{"formula": "CsZnInBr₂Cl₄", "sg": "#5", "xc": "DFT-r2SCAN", "formation energy [eV atom⁻¹]": -1.5}
{"formula": "GaBAsSb", "sg": "#25", "case": "under 6 GPa pressure", "xc": "DFT (LDA)", "DOS within ~0.2 eV of E_F [states/eV per atom]": 0.050}
{"formula": "P2Se", "sg": "P21/m", "case": "+0.75% biaxial strain in the (001) plane", "xc": "rVV10", "ΔE vs. the undeformed cell [meV atom⁻¹]": 0.758, "average in-plane stress (σ_xx + σ_yy)/2 (tensile > 0) [GPa]": 0.716}
{"formula": "Cs₃F₂Br", "sg": "#164", "case": "(10-10) in-plane biaxial strain of -4.5%, no out-of-plane cell relaxation", "xc": "DFT-r2SCAN", "remark": "without LO-TO splitting", "highest phonon wavenumber at q = 0 (without LO–TO splitting) [cm⁻¹]": 220}
{"formula": "Ag₈CuNi", "sg": "#65", "xc": "EAM (force field)", "cell volume per atom [A^3/atom]": 16}
{"formula": "CdMg4S4Se", "sg": "I-4m2", "case": "-3% biaxial strain in the (110) plane", "xc": "PET-OMat-S (machine-learned potential)", "ΔE vs. the undeformed cell [meV atom⁻¹]": 7.444, "average in-plane stress (σ_xx + σ_yy)/2 (tensile > 0) [GPa]": -1.690}
{"formula": "RuAl₂", "sg": "#70", "case": "under 2 GPa pressure", "xc": "revTPSS", "cell volume per atom [A^3/atom]": 14}
{"formula": "ZrPtCuSn", "sg": "#216", "xc": "DFT-PBEsol", "cell volume per atom [A^3/atom]": 17}
{"formula": "Au₂CdSnSe₄", "sg": "#121", "xc": "DFT-r2SCAN", "remark": "without LO-TO splitting", "highest phonon wavenumber at q = 0 (without LO–TO splitting) [cm⁻¹]": 212}
{"formula": "MgYCu₂Si₂", "sg": "#164", "xc": "vdW-DF-C09", "DOS within ~0.2 eV of E_F [states/eV per atom]": 0.362}
{"formula": "ScGaAl₂N₄", "sg": "#25", "case": "(001)-plane biaxial strain: -1%", "xc": "DFT-r2SCAN", "cell length a [angstrom]": 3.163, "lattice parameter b [angstrom]": 6.341, "unit-cell edge length c [angstrom]": 4.589, "density ρ [g/cm³]": 4.053, "average distance from each atom to its closest neighbor [angstrom]": 1.927, "shortest Al–neighbor distance in the first coordination shell [angstrom]": 1.900}
{"formula": "AgMg2GaS4", "sg": "I-42m", "xc": "DFT-PBEsol", "stiffness matrix element C33 [GPa]": 75.14, "stiffness matrix element C44 [GPa]": 26.66, "isotropic Poisson ratio (VRH)": 0.362, "v_L (polycrystal) [km s⁻¹]": 5.159, "polycrystalline transverse sound velocity [km s⁻¹]": 2.401, "elastic Debye temperature θ_D [K]": 288.6}
{"formula": "Ba₂CuO₂F", "sg": "#166", "xc": "DFT-PBEsol", "n_∞ (orientational average)": 1.934, "refractive index difference n_e − n_o": -0.136}
{"formula": "In₂GeS", "sg": "#122", "xc": "DFT-PBEsol", "formation energy [eV atom⁻¹]": -0.2}
{"formula": "Ga₃AlB₃N₇", "sg": "#160", "xc": "revTPSS", "theoretical band gap E_g [eV]": 2.6}
{"formula": "MgIn₂GeN₄", "sg": "#121", "xc": "RS-DDH", "theoretical band gap E_g [eV]": 2.1}